Computed values

r2SCAN predicts that the Ti-Al compound TiAl [P4/mmm] (L1₀ structure, shear on the (111) plane in the [11-2] direction, all other stress components relaxed) (remark: run without spin, though a magnetic state lies lower at the highest stress) has a ΔV/V0 at shear strain γ = 1.4% of 0.0 %, a ΔV/V0 at shear strain γ = 3.5% of 0.0 %, a ΔV/V0 at shear strain γ = 7% of -0.1 % and a ΔV/V0 at shear strain γ = 10.5% of -0.1 %.
r2SCAN gives the cerium oxide CeO2 [Fm-3m] (cubic fluorite phase, [100] tensile loading, zero lateral and shear stresses) (remark: run without spin, though a magnetic state lies lower at the highest stress; past the first instability in r2SCAN) a relative change in volume ΔV/V0 under 37.5% tensile strain of 28.6 %, a relative change in volume ΔV/V0 under 40% tensile strain of 31.4 %, a relative change in volume ΔV/V0 under 42.5% tensile strain of 34.1 %, a relative change in volume ΔV/V0 under 45% tensile strain of 36.9 %, a relative change in volume ΔV/V0 under 47.5% tensile strain of 39.8 % and a relative change in volume ΔV/V0 under 50% tensile strain of 42.9 %.
r2SCAN predicts that SiO2 [P41212] (tetragonal α-cristobalite, [010] shear on (001) planes, relaxed in all other stresses) has a ΔV/V0 at shear strain γ = 1.4% of 0.0 %, a ΔV/V0 at shear strain γ = 2.4% of -0.2 %, a ΔV/V0 at shear strain γ = 3% of -0.2 %, a ΔV/V0 at shear strain γ = 3.5% of -0.3 %, a ΔV/V0 at shear strain γ = 4.4% of -0.4 % and a ΔV/V0 at shear strain γ = 5.2% of -0.5 %.
r2SCAN gives the Al-Sc compound Al3Sc [Pm-3m] (L12 phase, under P = −2 GPa, tensile loading along [100], remaining stress components relaxed, stress and strain referred to the hydrostatic state) a relative change in volume ΔV/V0 under 1% tensile strain of 0.7 %, a relative change in volume ΔV/V0 under 2.5% tensile strain of 1.8 %, a relative change in volume ΔV/V0 under 5% tensile strain of 3.7 %, a relative change in volume ΔV/V0 under 7.5% tensile strain of 5.6 % and a relative change in volume ΔV/V0 under 10% tensile strain of 7.3 %.
r2SCAN gives SiC [F-43m] (in shear on (110) along [001], other stresses relaxed) a ΔV/V0 at shear strain γ = 21% of 2.8 %, a ΔV/V0 at shear strain γ = 24.5% of 4.4 %, a ΔV/V0 at shear strain γ = 25.7% of 5.5 %, a ΔV/V0 at shear strain γ = 26.2% of 5.9 %, a ΔV/V0 at shear strain γ = 27.1% of 6.9 % and a ΔV/V0 at shear strain γ = 28% of 8.7 %.
r2SCAN gives Pt [Fm-3m] (tensile loading in the [100] direction, uniaxial stress state) (remark: a lower, probably false magnetic state was set aside) a relative change in volume ΔV/V0 under 1% tensile strain of 0.2 %, a relative change in volume ΔV/V0 under 2.5% tensile strain of 0.5 % and a relative change in volume ΔV/V0 under 5% tensile strain of 1.1 %.
r2SCAN gives the Nb-Al compound NbAl3 [I4/mmm] (D0₂₂, uniaxial tension along [101], other stresses relaxed) a relative change in volume ΔV/V0 under 1% tensile strain of 0.7 %, a relative change in volume ΔV/V0 under 2.5% tensile strain of 1.7 %, a relative change in volume ΔV/V0 under 5% tensile strain of 3.5 %, a relative change in volume ΔV/V0 under 7.5% tensile strain of 5.2 %, a relative change in volume ΔV/V0 under 10% tensile strain of 6.9 % and a relative change in volume ΔV/V0 under 12.5% tensile strain of 8.5 %.
PBEsol gives Co [P63/mmc] (under uniaxial strain perpendicular to (11-20), in-plane lattice parameters fixed) (remark: past the first instability in PBEsol) a relative change in volume ΔV/V0 under 60% tensile strain of 60.0 %.
r2SCAN gives Nb [Im-3m] (under (112)[11-1] shear, all other stress components relaxed) (remark: the structure may change to another form before the highest stress) a ΔV/V0 at shear strain γ = 28% of 1.9 %.